Calculated properties

r2SCAN+D3(BJ) run on monoclinic WMo2S6 in Cm, sheet, 4 layers finished: energy of cleavage = 0.48 J/m2
GGA-PBEsol run on rhombohedral strontium titanate in R3m finished: lattice parameter a = 5.511 Å, lattice constant c = 6.754 Å, density = 5.146 g/cc, mean nearest-neighbour distance = 2.074 Å, mean separation ⟨d⟩ between strontium and its 12 closest neighbors = 2.756 Å; vs expt.: SrTiO3 (Pm-3m): density 5.1 g/cm³
r²SCAN run on orthorhombic niobium pentoxide in Pmmn, (010) facet, 13.0 Å film finished: calculated energy band gap = 1.72 eV; vs expt.: bulk Nb2O5 (amorphous): band gap 3.4 eV
GGA-PBE run on cubic lithium hydride in Fm-3m, (110) facet, 12.6 Å film finished: electron affinity = 1.36 eV
GGA-PBEsol run on LiNbO3-type lithium tantalate, (11-20) facet, 5.1 Å film finished: electron affinity = 2.45 eV
HSE06@PBE run on monoclinic GaAl2As2P in Cm, (010) facet, 8.0 Å film finished: calculated energy band gap = 1.92 eV
GGA-PBE run on InN, (11-20) film, about 7 Å thick, with Al for the outermost In finished: ionization potential (IP) = 5.45 eV
r2SCAN+rVV10 run on orthorhombic W3MoS8 in Pmm2, neutral Mo-on-S antisite defect (Mo_S) (site 2 of 4), 24-atom cell finished: average outward movement of the atoms coordinating the defect site = -0.040 Å, maximum host-atom displacement = 0.057 Å
TPSS run on Al in Fm-3m finished: DOS within ~0.4 eV of E_F = 0.414 states/eV per atom
PBEsol+D3 run on CdHgZn2Se4 in Pm (remark: doubtful: it includes the strain energy of another functional's geometry) finished: ΔE_f = -0.47 eV per atom
GGA-PBEsol run on monoclinic LiAgCo2O4 in C2/m, (010) facet, 4.3 Å film finished: E_vac − E_F = 4.43 eV
MACE-MPA-0 (machine-learned potential) run on TiTaSi2 in R-3m, neutral Ti interstitial, 28-atom cell, from the pure elements finished: E_f = 0.04 eV
HSE06@PBE run on monoclinic SrSnO2 in P2_1/m finished: calculated energy band gap = 2.63 eV
GGA-PBEsol run on hexagonal iron telluride, (11-20) facet, 8.0 Å film finished: E_surf = 0.95 J/m2
vdW-DF run on trigonal Cd3SSeTe in P3m1, neutral missing Te atom (v_Te) (site 2 of 2), 36-atom cell finished: calculated largest eigenvalue gap in the neighborhood of the Fermi level = 0.301 eV, calculated gap between the highest occupied and lowest unoccupied levels = 0.301 eV
PET-MAD-S 1.6 (machine-learned potential) run on cubic Pb4Te3Se in Pm-3m (remark: doubtful: the cell and its end members may not have kept one structure) finished: mixing enthalpy with respect to Fm-3m PbSe and Fm-3m PbTe = 25.70 meV atom⁻¹
r²SCAN run on rock-salt PbSe in Fm-3m, (110) surface, 11.0 Å film finished: electron affinity = 4.27 eV; vs expt.: PbSe (Fm-3m): electron affinity 4.2 eV
SevenNet-l3i5 (machine-learned potential) run on GaAl2P2As in Imm2, (010) surface, 11.7 Å film finished: E_surf = 0.94 J/m2
optB88-vdW run on orthorhombic MgZn4O5 in Imm2 (remark: doubtful: it includes the strain energy of another functional's geometry) finished: ΔE_f = -1.92 eV per atom
DFT-LDA run on rock-salt tin telluride, (110) facet, 6.8 Å film finished: E_vac − E_F = 4.60 eV; vs expt.: SnTe (cubic, Fm-3m): work function 5.4 eV (298 K)
r²SCAN run on rhombohedral InBP2 in R3m, (11-20) facet, 7.3 Å film finished: ionization potential (IP) = 5.17 eV
GGA-PBE run on SnGeS2, Al-on-Sn substitution (Al_Sn) in a sheet, 12.5% Al (remark: doubtful: the moment doesn't fit the electron count, so bands are partly filled on this k-mesh) finished: net μ_spin per cell = 0.555 μ_B, maximum atom-resolved spin moment = 0.039 μ_B
GGA-PBEsol run on trigonal SnGe2S3 in P3m1, (11-20) facet, 7.7 Å film finished: mean nearest-neighbour distance = 2.475 Å, film thickness t from the outermost nuclear positions = 6.279 Å, shortest nearest-neighbor distance = 2.421 Å
SevenNet-0 (machine-learned potential) run on rhombohedral Hf2CN in R-3m, B-on-C substitution (B_C), 1 in 7 finished: energy of substitution = 0.98 eV
GGA-PBEsol run on SnSiO4 in Cmmm, (010) surface, 12.9 Å film finished: E_surf = 1.24 J/m2
GGA-PBEsol run on delafossite silver gallium oxide in R-3m, (10-10) facet, 5.2 Å film finished: mean nearest-neighbour distance = 1.904 Å, film thickness t from the outermost nuclear positions = 5.973 Å, shortest nearest-neighbor distance = 1.742 Å
SevenNet-l3i5 (machine-learned potential) run on Fe2CoCu in Pmmm finished: lowest zone-center optical phonon frequency (negative if imaginary) = 77.82 cm⁻¹
MS2 run on TaWC in P3m1 finished: DOS within ~0.4 eV of E_F = 0.344 states/eV per atom
GGA-PBE run on orthorhombic Mn2Ru3 in Immm, (001) facet, 6.6 Å film (remark: not the ground state) finished: DOS within ~0.2 eV of E_F = 1.345 states/eV per atom, spin polarisation in the vicinity of the Fermi level = 19.55 %, maximum atom-resolved spin moment = 2.238 μ_B
r²SCAN run on orthorhombic PtSi in Pnma, (010) surface, 7.2 Å film finished: E_vac − E_F = 4.94 eV; vs expt.: PtSi (Pnma): work function 5.4 eV (approximate mid-value of reported values)
GGA-PBEsol run on GaAlNAs in P3m1, Si substituting for Ga (4-fold site), 1 in 8 (remark: doubtful) finished: DOS within ~0.4 eV of E_F = 0.123 states/eV per atom
PBE+SOC run on B2 ScAg in Pm-3m, (110) facet, 9.6 Å film finished: DOS within ~0.2 eV of E_F = 1.063 states/eV per atom